Computed values

formula; symmetry; functional; remark; net magnetization [μB/atom]
RuNbInS5; P1; r²SCAN+rVV10; -; 0.00
ZrSrBaO4; P-31m; r2SCAN; -; 0.00
Li4MnO6; R3c; PBE0; -; 0.00
InGa7As8; F-43m; r2SCAN; -; 0.00
YCe2LaO6; P3m1; r2SCAN; the magnetic order is undecided; 0.00
IrWSe5; P-3; r²SCAN+rVV10; -; 0.00
brownmillerite Fe2Sr2O5; Pbcm; r²SCAN+U; -; 0.00
In9B; P-3m1; r2SCAN; -; 0.00
MoMn2O6; P42/mnm; r²SCAN+U; -; 0.89
silver indium sulfide (AgInS2); P63mc; r2SCAN; -; 0.00
Al2Ge3N4; P1; r2SCAN; -; 0.00
Nb6Si; P63/mmc; r2SCAN; -; 0.00
MnMgSc4; F-43m; r2SCAN; -; 0.11
Co2B2O3Se3; P-1; r²SCAN+rVV10; the magnetic order is undecided; 0.02
Ta2MgN4; Cmcm; r2SCAN; -; 0.00
IrPdLa2O6; Pbca; r2SCAN; -; 0.00
Fe8Bi10O27; Cm; r²SCAN+U; -; 0.00
PtPdRh2Mn4; I4/mmm; r2SCAN; -; 0.00
ZnCuSiPSe2; I-42d; r²SCAN+rVV10; -; 0.00
ZnAu6Mn; Pcca; r2SCAN; the magnetic order is undecided; 0.56
MnCu5Se5; I-4m2; r²SCAN+rVV10; -; 0.36
Co5Ni3; Im-3m; r2SCAN; -; 1.48
SnTi2O4; P21/c; r²SCAN+U+rVV10; -; 0.00
ZnI2; P-4m2; r2SCAN; -; 0.00
V6SiC3; P21/m; r2SCAN; -; 0.00
MgAgLaSe3; Pnma; r²SCAN+rVV10; -; 0.00
Mo2Fe4O9; P-1; r²SCAN+U; the magnetic order is undecided; 0.00
Ir2SrO5; Pmma; r2SCAN; the magnetic order is undecided; 0.00
RhZrSbSe5; P2/m; r²SCAN+rVV10; -; 0.00
AlAgGe2As4; I-4; r2SCAN; -; 0.00
Re2Mo2H3; Pbam; PBEsol; -; 0.00
Pd6S; P-31c; r2SCAN; -; 0.00